DFT results

## Ba2 C1 F4 O2 in C2/m
r²SCAN results
magnetic moment per atom: 0.00 μ_B/atom

## BrCl in Cmcm
HSEsol results
computed band gap E<sub>g</sub>: 3.13 eV